surface reaction BHOH_ads → BH_ads + OH_ads over Mo(321)
functional: RPBE//rev-vdW-DF2
remark: not checked against measurements
ΔE of reaction with adsorbates at infinite separation: -0.66 eV

otherwise clean GaAs(001)-c(4×4)β, reaction C2H5* → H* + C2H4(g) (β-hydride elimination; the group's β H atom goes to a surface As atom that is bonded to its site) at the two atoms of one dimer (As-C2H5 and bare As), the block's central dimer, A_cell = 1.28 nm²
functional: r²SCAN+rVV10
remark: not checked against measurements; other bonds change too
energy change of reaction, final state = separated products: 1.69 eV
pre-desorption reaction energy (to adsorbed products): 1.54 eV
E_des of the gaseous product: 0.16 eV

bare Ru(0001), reaction [C4H10O3P]* + HfI4 → I* + [C4H10O3P]HfI3* at a full inhibitor layer of butylphosphonic acid (bound by BuPO3H2 → PC4H10O3* + ½ H2; 5.7 per nm²), less one molecule per cell,, 1.57 nm² cell
functional: rev-vdW-DF2//r²SCAN+rVV10
remark: not checked against measurements; a chelated product may be lower; the reference layer relaxed to a lower form
adsorbed-product state energy with respect to the isolated reactants: -1.49 eV

α-cristobalite SiO2(101) with 4.9 single Si-OH groups per nm², reaction O-AlEt2* → O-Al(CH2CH2)* + C2H6 (hydrogen transfer between ligands; following O-H* + AlEt3 → O-AlEt2* + C2H6; the grafted Al is bonded to one O and one OH of the surface), cell cross-section 1.63 nm² parallel to the surface
functional: ωB97M-V//r²SCAN+rVV10
remark: not checked against measurements
energy change of reaction, final state = separated products: 1.93 eV
pre-desorption reaction energy (to adsorbed products): 1.64 eV
E_des of the gaseous product: 0.28 eV

organosilica glass (SiCOH) with Si:CH3 = 3:1 (model composition Si30C10O55H30), reaction Si-CH3 + H2O → Si-OH + CH4 of one molecule with one Si-CH3 bond, for one 1.83 Å Si–C bond selected for low transition-state energy, attacked Si coordinated by 3 O and 1 C, leaving C by 3 H and 1 Si, at 110°, 111° and 112° to the breaking bond
functional: r²SCAN on r²SCAN+rVV10 geometries
remark: the same calculation in r2SCAN+rVV10 missed its lab check on reaction energies; the glass is a bond-switching model
reaction energy ΔE (from the isolated molecule and bare glass, byproduct released as gas, negative if favorable): -1.39 eV

*CH2CC → *CHCC + *H on RuAl(100) (Al-terminated)
functional: rev-vdW-DF2
remark: not checked against measurements
ΔE of reaction with adsorbates at infinite separation: 0.40 eV

reaction cyclo[CH2CH2CH2CH2CH]* → cyclo[CH2CH2CH2CHCH]* + H* on Si-terminated TiSi(210) (axes b < c < a)
functional: rev-vdW-DF2
remark: not checked against measurements
ΔE of reaction with adsorbates at infinite separation: 0.17 eV

bare TiN(100) surface, reaction Mo(NMe2)4 → Mo(NMe2)3* + NMe2* (Mo(NMe2)4 = tetrakis(dimethylamido)molybdenum), cell footprint 1.16 nm²
functional: r²SCAN+rVV10
remark: not checked against measurements
adsorbed-product state energy with respect to the isolated reactants: -3.15 eV

CH3CH(CH3)OH(a) → CH3C(CH3)OH(a) + H(a) on the W(110) facet
functional: r²SCAN+rVV10//rev-vdW-DF2
remark: not checked against measurements
ΔE of reaction with adsorbates at infinite separation: -0.45 eV

otherwise hydrogen-terminated Si(110) surface, reaction I* + H* → HI(g) (recombinative desorption) at two bonded surface atoms (Si-I and Si-H), cell cross-section 1.25 nm² parallel to the surface
functional: rev-vdW-DF2//r²SCAN+rVV10
remark: not checked against measurements; other bonds change too
energy change of reaction, final state = separated products: 3.10 eV
pre-desorption reaction energy (to adsorbed products): 2.52 eV
E_des of the gaseous product: 0.58 eV

amorphous WO3 with 4.1 OH per nm² (a model of tungsten's native oxide), reaction O-H* + MoO2Cl2 → O-MoOCl2(OH)*, 1.46 nm² cell
functional: r²SCAN+rVV10
remark: not checked against measurements; one patch of a glass that a learned potential made
adsorbed-product state energy with respect to the isolated reactants: -0.85 eV

dissociation step CCCCC(ad) → CCCC(ad) + C(ad) on δ-Ni2Si(100) with nickel termination (unit cell with b < a < c)
functional: optB88-vdW//rev-vdW-DF2
remark: not checked against measurements
ΔE of reaction with adsorbates at infinite separation: 0.81 eV

CH3CH2I(a) → CH3CHI(a) + H(a) on the Rh(111) facet
functional: r²SCAN+rVV10//rev-vdW-DF2
remark: not checked against measurements; the slab's lower magnetic state isn't used
ΔE of reaction with adsorbates at infinite separation: 1.56 eV

pristine Cu(111), reaction HfCp(NMe2)3 → C11H22HfN3* + H* (by C-H scission; HfCp(NMe2)3 = (cyclopentadienyl)tris(dimethylamido)hafnium) at a full inhibitor layer of benzenethiol (bound by PhSH → C6H5S* + ½ H2; 5.4 per nm²), less one molecule per cell,, cell footprint 1.48 nm²
functional: optB88-vdW//r²SCAN+rVV10
remark: not checked against measurements; a product has no bond to the surface, and might desorb; a surface atom is drawn up, over an unknown barrier
adsorbed-product state energy with respect to the isolated reactants: 0.63 eV

the reaction Ni(tmeda)Cl2* + Si(CH3)3* → Ni(tmeda)Cl* + SiCl(CH3)3* on Ni(111), tmeda: tetramethylethylenediamine
functional: r²SCAN+rVV10//rev-vdW-DF2
remark: this method puts whole depositions too far uphill
ΔE of reaction with adsorbates at infinite separation: -0.17 eV

the reaction Ti(CH3CH(CH2)CH3)F3* → Ti(CH3C(CH2)CH3)F3* + H* on Al-terminated Al3Ti(110)
functional: optB88-vdW//rev-vdW-DF2
remark: this method puts whole depositions too far uphill
ΔE of reaction with adsorbates at infinite separation: 0.48 eV